Calculated properties

- tetragonal LiNiVF6 in P4_2nm, #102: r²SCAN magnetic moment per atom 0.00 μB per atom
- tetragonal CoAgAl2 in P4/mmm, #123, +2% uniaxial deformation along [001], cell otherwise fixed: DFT-LDA magnetic moment per atom 0.08 μB per atom
- monoclinic VSnS4 in P2/m, #10, [001] axis strained uniaxially by +0.8%: r²SCAN magnetic moment per atom 0.16 μB per atom
- CsCl-type cobalt monosilicide in Pm-3m, #221, (111)-plane biaxial strain: +1.2%: GGA-PBE magnetic moment per atom 0.31 μB per atom
- trigonal Li2FeP2S6 in P312, #149, (0001)-plane biaxial strain: +0.5%: GGA-PBE magnetic moment per atom 0.36 μB per atom
- cubic NdNiO3: GGA-PBE (remark: doubtful) magnetic moment per atom 0.57 μB per atom
- tetragonal Sr2Ir2O5 in P4/mmm, #123: GGA-PBE magnetic moment per atom 0.16 μB per atom
- tetragonal TiNbO4 in I-4m2, #119, (001) plane strained biaxially by +3.6%, remaining dimensions unchanged: RPBE magnetic moment per atom 0.12 μB per atom
- orthorhombic Nb2ZrTiO8 in Pmm2, #25: RPBE+U magnetic moment per atom 0.07 μB per atom
- tetragonal YBaCuFeO5 in P4mm, #99, (001) plane strained biaxially by -1.5%, remaining dimensions unchanged: GGA-PBE magnetic moment per atom 0.50 μB per atom
- tetragonal BFO in P4mm, #99, at the lattice parameters of BiRuO3: GGA-PBEsol magnetic moment per atom 0.69 μB per atom; vs experiment: BiFeO3 (perovskite): saturation moment per atom = 0.01 μB (in a saturating field, 5 K, weak ferromagnetism of canted antiferromagnet, epitaxial film, SQUID magnetometry)
- HfTaCrN3 in Imm2, on the lattice of HfTaNbN3: GGA-PBE magnetic moment per atom 0.32 μB per atom
- WMo2ReS8 in P3m1, -1% biaxial strain in the (0001) plane: PBE+D3(BJ) magnetic moment per atom 0.00 μB per atom
- orthorhombic lanthanum orthoferrite in Pnma, #62, (010)-plane biaxial strain: +1.5%: GGA-PBEsol magnetic moment per atom 0.59 μB per atom; vs experiment: unstrained LaFeO3 (orthorhombic perovskite, Pnma): saturation moment per atom = 0.0088 μB (single crystal, in a saturating field, weak ferromagnetic moment of canted antiferromagnet)
- orthorhombic FePtPdNi in Pmmm, #47, (100)-plane biaxial strain: +2.4%: GGA-PBEsol magnetic moment per atom 1.16 μB per atom
- cobalt blue (CoAl2O4): RPBE (remark: not the ground state) magnetic moment per atom 0.43 μB per atom